With ωB97X, we obtain for trigonal BaTiAs2O8 (P-3) ((0001) plane strained biaxially by +3%) a computed band gap of 9.57 eV. Calculations on InScPt2Ga2 (P-3m1) (at 2.5 GPa) with WC yield a computed band gap of 0.00 eV.